DFT results

formula & system & functional & remark & n-type Schottky barrier with polarisation pointing away from the interface [eV] & conduction-band offset from the electrode Fermi level (P toward the interface) [eV] & hole barrier Φh at the interface with negative bound polarization charge [eV] & Schottky barrier for holes ΦBp (P toward the contact) [eV] \\
\hline
wurtzite AlN(0001) thin film sandwiched between CoAl(110) electrodes under short-circuit conditions & single-domain film of 8 cation layers, abrupt interfaces, CsCl-type CoAl coherently strained to the film & r²SCAN+rVV10 & the same calculation in HSE06 missed its lab check & 2.52 & 3.07 & 2.42 & 1.87 \\
hexagonal wurtzite Al0.67Sc0.33N(0001) slab between the Co-terminated (001) surfaces of two CoAl electrodes shorted together & 8 cation monolayers, alloy ordered with zigzag chains of the minor cation, misfit taken up by straining the CsCl-type CoAl, atomically abrupt interfaces, no domain walls & HSE06 band edges on the r²SCAN+rVV10 line-up & this method missed its lab check; sensitive to spin & 1.98 & 0.74 & 1.93 & 3.17 \\
a shorted capacitor of wurtzite AlN (0001) between Mo(110) electrodes & 6 cation planes thick, bcc Mo strained to fit the film, abrupt single-domain model & RPBE on r²SCAN+rVV10 geometries & the same calculation in HSE06 missed its lab check; the film is so thin that its interfaces distort its middle & 1.92 & 2.54 & 2.44 & 1.82 \\
tetragonal (P4mm) BaTiO3(001) sandwiched between short-circuited Ir(001) electrodes & 16 cation planes thick, ending in TiO2 below and BaO above, fcc Ir strained to fit the film, abrupt single-domain model, polarized toward the top interface & LDA on r²SCAN+rVV10 geometries & the same calculation in HSE06 missed its lab check; a band edge may be pinned at the Fermi level & 0.28 & 0.66 & 1.51 & 1.13 \\
WN(0001)/w-Al0.67Sc0.33N(0001)/WN(0001) junction in short circuit with N termination of both electrodes & 8 cation monolayers, alloy ordered with zigzag chains of the minor cation, misfit taken up by straining the NiAs-type WN, atomically abrupt interfaces, no domain walls & PBEsol with a finer k-mesh on r²SCAN+rVV10 geometries & the same calculation in HSE06 missed its lab check; an electrode reconstructed; a band edge is near the Fermi level in r2SCAN+rVV10, so carriers may spill into the film & 2.26 & 2.62 & 0.59 & 0.24 \\
tetragonal (P4mm) PbTiO3(001) sandwiched between short-circuited Pt(001) electrodes & 17 cation planes thick, ending in PbO, fcc Pt strained to fit the film, abrupt single-domain model, with Ca in place of all the outermost cations at its top interface, polarized toward the top interface & HSE06 band edges on the r²SCAN+rVV10 line-up & this method missed its lab check; carriers spilled into the film in r2SCAN+rVV10, so barriers and fields reflect a pinned band edge, not the interface & 1.52 & 0.10 & 1.33 & 2.75 \\
tetragonal (P4mm) KNbO3(001) sandwiched between short-circuited Ag(001) electrodes & 17 cation planes thick, ending in KO, fcc Ag strained to fit the film, abrupt single-domain model & PBEsol on r²SCAN+rVV10 geometries & the same calculation in HSE06 missed its lab check; sensitive to the k-mesh; carriers spilled into the film in r2SCAN+rVV10, so barriers and fields reflect a pinned band edge, not the interface & 1.59 & 0.96 & -0.05 & 0.58 \\
short-circuited Al(111)/wurtzite Al0.67Sc0.33N(0001)/Al(111) capacitor & 8 cation planes thick, ordered alloy with zigzag chains of the rarer cation, fcc Al strained to fit the film, abrupt single-domain model, with 1/3 F added for each outermost cation at its top interface, polarized away from the top interface & r²SCAN+rVV10 & the same calculation in HSE06 missed its lab check; an electrode reconstructed & 1.70 & 1.02 & 1.42 & 2.11 \\
ZrB2(0001)/w-Al0.75Sc0.25N(0001)/ZrB2(0001) junction in short circuit with B termination of both electrodes & 8 cation monolayers, alloy ordered with zigzag chains of the minor cation, misfit taken up by straining the AlB2-type ZrB2, atomically abrupt interfaces, no domain walls & PBEsol with a finer k-mesh on r²SCAN+rVV10 geometries & the same calculation in HSE06 missed its lab check & 1.43 & 2.53 & 2.32 & 1.22 \\
zero-bias MIM junction of FE Hf0.5Zr0.5O2(001) (Pca2_1) with Mo(110) on both sides & 8 cation planes thick, ordered alloy, bcc Mo strained to fit the film, abrupt single-domain model, polarization counted from cubic fluorite, with 1/2 O removed and 1/2 N added for each outermost cation at its top interface, polarized toward the top interface & LDA on r²SCAN+rVV10 geometries & the same calculation in HSE06 missed its lab check & 1.33 & 1.09 & 2.68 & 2.92 \\
a shorted capacitor of tetragonal (P4mm) PbTiO3 (001) between Pd(001) electrodes & 16 cation planes thick, ending in TiO2 below and PbO above, fcc Pd strained to fit the film, abrupt single-domain model, polarized toward the top interface & r²SCAN+rVV10 & the same calculation in HSE06 missed its lab check & 1.15 & 0.66 & 0.87 & 1.36 \\
hexagonal wurtzite Al0.67Sc0.33N(0001) slab between the Ti-terminated (111) surfaces of two TiN electrodes shorted together & film thickness 8 cation planes, less abundant cation ordered in zigzag chains, rock-salt-structured TiN strained in-plane to match the film, atomically sharp interfaces, single-domain state & LDA on r²SCAN+rVV10 geometries & the same calculation in HSE06 missed its lab check; the electrode is strained by up to 5.6% & 0.54 & 1.45 & 2.33 & 1.42 \\
short-circuited TiN(111)/Pca2_1-Hf0.5Zr0.5O2(001)/TiN(111) heterostructure with each electrode terminated by its Ti plane & 8 cation planes thick, ordered alloy, rock-salt TiN strained to fit the film, abrupt single-domain model, polarization counted from cubic fluorite, with 1 O added for each outermost cation at its top interface, polarized toward the top interface & HSE06 band edges on the r²SCAN+rVV10 line-up & this method missed its lab check; a band edge is near the Fermi level in r2SCAN+rVV10, so carriers may spill into the film & 1.29 & 0.69 & 4.48 & 5.08 \\
short-circuited Pt(111)/HfO2(111)/Pt(111) capacitor with the film in the ferroelectric Pca2_1 phase & single-domain film of 6 cation layers, sharp interfaces, fcc Pt electrodes strained to the film lattice, P relative to cubic fluorite & RPBE on r²SCAN+rVV10 geometries & the same calculation in HSE06 missed its lab check; an electrode reconstructed & 2.49 & 2.60 & 2.06 & 1.96 \\
a shorted capacitor of polar (Pca21) Hf0.5Zr0.5O2 (111) between Ir(111) electrodes & 6 cation planes thick, ordered alloy, fcc Ir strained to fit the film, abrupt single-domain model, polarization counted from cubic fluorite & HSE06 band edges on the r²SCAN+rVV10 line-up & this method missed its lab check & 2.56 & 2.70 & 3.17 & 3.03 \\
MoN(0001)/w-AlN(0001)/MoN(0001) junction in short circuit with Mo termination of both electrodes & single-domain film of 8 cation layers, abrupt interfaces, NiAs-type MoN coherently strained to the film & TASK on r²SCAN+rVV10 geometries & the same calculation in HSE06 missed its lab check & 3.23 & 3.89 & 2.80 & 2.13 \\